At the r2SCAN, quasi-harmonic to first order level, τ-Co20Al3B6 shows a direction-averaged linear expansion coefficient α_L(300 K) computed with the r2SCAN functional of 12.33 10⁻⁶/K, a r2SCAN average linear TEC in the range 300–1000 K of 14.1 10⁻⁶/K, a thermodynamic Gruneisen parameter γ_th at T = 300 K from the r2SCAN meta-GGA of 2.19 and a r2SCAN thermal pressure coefficient at 300 K of 8.06 MPa/K.

According to r2SCAN, quasi-harmonic to first order, B1 Fe1 Si1 in Cmcm has a direction-averaged linear expansion coefficient α_L(300 K) computed with the r2SCAN functional of 10.4 10⁻⁶/K, a r2SCAN average linear TEC in the range 300–1000 K of 11.8 10⁻⁶/K, a thermodynamic Gruneisen parameter γ_th at T = 300 K from the r2SCAN meta-GGA of 1.45 and a r2SCAN thermal pressure coefficient at 300 K of 4.75 MPa/K.

At the r2SCAN, quasi-harmonic to first order level, Ag1 Li1 O1 in I4/mmm shows a direction-averaged linear expansion coefficient α_L(300 K) computed with the r2SCAN functional of 13.5 10⁻⁶/K, a r2SCAN average linear TEC in the range 300–1000 K of 16.3 10⁻⁶/K, a thermodynamic Gruneisen parameter γ_th at T = 300 K from the r2SCAN meta-GGA of 1.09 and a r2SCAN thermal pressure coefficient at 300 K of 2.75 MPa/K.

According to r2SCAN, quasi-harmonic to first order, type-I clathrate Ba4Si23 has a direction-averaged linear expansion coefficient α_L(300 K) computed with the r2SCAN functional of 14.25 10⁻⁶/K, a r2SCAN average linear TEC in the range 300–1000 K of 15.5 10⁻⁶/K, a thermodynamic Gruneisen parameter γ_th at T = 300 K from the r2SCAN meta-GGA of 1.87 and a r2SCAN thermal pressure coefficient at 300 K of 3.38 MPa/K. In experiments on Ba4Si23 (Pm-3n), the linear thermal expansion coefficient is 12 10⁻⁶/K (type I clathrate, 298 K).

According to r2SCAN, quasi-harmonic to first order, F1 Hf1 N1 in P2_1/c has a direction-averaged linear expansion coefficient α_L(300 K) computed with the r2SCAN functional of 8.3 10⁻⁶/K, a thermodynamic Gruneisen parameter γ_th at T = 300 K from the r2SCAN meta-GGA of 1.38, a r2SCAN thermal pressure coefficient at 300 K of 3.59 MPa/K, a coefficient of thermal expansion α_a in the a direction at 300 K calculated with r2SCAN of -3.2 10⁻⁶/K, a linear thermal expansion coefficient along the b axis at 300 K (r2SCAN) of 10.9 10⁻⁶/K and a c-axis CTE at 300 K (r2SCAN) of 10.0 10⁻⁶/K.

According to r2SCAN, quasi-harmonic to first order, Lu1 Mo1 O4 in P-1 has a direction-averaged linear expansion coefficient α_L(300 K) computed with the r2SCAN functional of 5.9 10⁻⁶/K, a r2SCAN average linear TEC in the range 300–1000 K of 6.9 10⁻⁶/K, a thermodynamic Gruneisen parameter γ_th at T = 300 K from the r2SCAN meta-GGA of 0.73 and a r2SCAN thermal pressure coefficient at 300 K of 1.82 MPa/K.

At the r2SCAN, quasi-harmonic to first order level, MgZn3O4 in Cm shows a direction-averaged linear expansion coefficient α_L(300 K) computed with the r2SCAN functional of 4.4 10⁻⁶/K, a r2SCAN average linear TEC in the range 300–1000 K of 6.1 10⁻⁶/K, a thermodynamic Gruneisen parameter γ_th at T = 300 K from the r2SCAN meta-GGA of 0.68 and a r2SCAN thermal pressure coefficient at 300 K of 1.85 MPa/K.

At the r2SCAN, quasi-harmonic to first order level, O10 Sr1 V4 in P-1 shows a direction-averaged linear expansion coefficient α_L(300 K) computed with the r2SCAN functional of 6.5 10⁻⁶/K, a r2SCAN average linear TEC in the range 300–1000 K of 7.5 10⁻⁶/K, a thermodynamic Gruneisen parameter γ_th at T = 300 K from the r2SCAN meta-GGA of 0.73 and a r2SCAN thermal pressure coefficient at 300 K of 1.74 MPa/K.

At the r2SCAN, quasi-harmonic to first order level, LaB6 in Pm-3m shows a direction-averaged linear expansion coefficient α_L(300 K) computed with the r2SCAN functional of 5.2 10⁻⁶/K, a r2SCAN average linear TEC in the range 300–1000 K of 7.3 10⁻⁶/K, a thermodynamic Gruneisen parameter γ_th at T = 300 K from the r2SCAN meta-GGA of 1.24 and a r2SCAN thermal pressure coefficient at 300 K of 2.73 MPa/K. In experiments on it, the linear thermal expansion coefficient is 6.4 10⁻⁶/K (mean from 293 K to between 773 and 1073 K, X-ray lattice constants).

At the r2SCAN, quasi-harmonic to first order level, Ge2 Li4 N6 Sr3 in C2/m shows a direction-averaged linear expansion coefficient α_L(300 K) computed with the r2SCAN functional of 13.7 10⁻⁶/K, a r2SCAN average linear TEC in the range 300–1000 K of 15.8 10⁻⁶/K, a thermodynamic Gruneisen parameter γ_th at T = 300 K from the r2SCAN meta-GGA of 1.46 and a r2SCAN thermal pressure coefficient at 300 K of 3.60 MPa/K.

At the r2SCAN, quasi-harmonic to first order level, columbite magnesium niobate shows a direction-averaged linear expansion coefficient α_L(300 K) computed with the r2SCAN functional of 6.3 10⁻⁶/K, a r2SCAN average linear TEC in the range 300–1000 K of 7.7 10⁻⁶/K, a thermodynamic Gruneisen parameter γ_th at T = 300 K from the r2SCAN meta-GGA of 1.02 and a r2SCAN thermal pressure coefficient at 300 K of 2.73 MPa/K.

At the r2SCAN, quasi-harmonic to first order level, monoclinic hafnium oxide in P2_1/c shows a direction-averaged linear expansion coefficient α_L(300 K) computed with the r2SCAN functional of 5.9 10⁻⁶/K, a r2SCAN average linear TEC in the range 300–1000 K of 7.1 10⁻⁶/K, a thermodynamic Gruneisen parameter γ_th at T = 300 K from the r2SCAN meta-GGA of 1.33 and a r2SCAN thermal pressure coefficient at 300 K of 3.60 MPa/K. In the lab, it shows a linear thermal expansion coefficient of 5.85 10⁻⁶/K (monoclinic, 298 to 1273 K).

At the r2SCAN, quasi-harmonic to first order level, Al4 Co1 Cu3 in P4/mmm shows a direction-averaged linear expansion coefficient α_L(300 K) computed with the r2SCAN functional of 14.0 10⁻⁶/K, a r2SCAN average linear TEC in the range 300–1000 K of 15.0 10⁻⁶/K, a thermodynamic Gruneisen parameter γ_th at T = 300 K from the r2SCAN meta-GGA of 2.00 and a r2SCAN thermal pressure coefficient at 300 K of 5.95 MPa/K.

According to r2SCAN, quasi-harmonic to first order, ordered Hf0.25Ti0.75B2 in P6/mmm has a direction-averaged linear expansion coefficient α_L(300 K) computed with the r2SCAN functional of 5.2 10⁻⁶/K, a r2SCAN average linear TEC in the range 300–1000 K of 7.16 10⁻⁶/K, a thermodynamic Gruneisen parameter γ_th at T = 300 K from the r2SCAN meta-GGA of 1.38 and a r2SCAN thermal pressure coefficient at 300 K of 3.88 MPa/K.

At the r2SCAN, quasi-harmonic to first order level, Y3Ga5O12 in Ia-3d shows a direction-averaged linear expansion coefficient α_L(300 K) computed with the r2SCAN functional of 7.1 10⁻⁶/K, a r2SCAN average linear TEC in the range 300–1000 K of 8.5 10⁻⁶/K, a thermodynamic Gruneisen parameter γ_th at T = 300 K from the r2SCAN meta-GGA of 1.35 and a r2SCAN thermal pressure coefficient at 300 K of 3.66 MPa/K. Experiment gives Y3Ga5O12 (Ia-3d) a linear thermal expansion coefficient of 4.5 10⁻⁶/K (garnet, single crystal, approximate literature average).

According to r2SCAN, quasi-harmonic to first order, Ba3 Nb16 O23 in Cmmm has a direction-averaged linear expansion coefficient α_L(300 K) computed with the r2SCAN functional of 6.8 10⁻⁶/K, a r2SCAN average linear TEC in the range 300–1000 K of 7.8 10⁻⁶/K, a thermodynamic Gruneisen parameter γ_th at T = 300 K from the r2SCAN meta-GGA of 1.46 and a r2SCAN thermal pressure coefficient at 300 K of 3.79 MPa/K.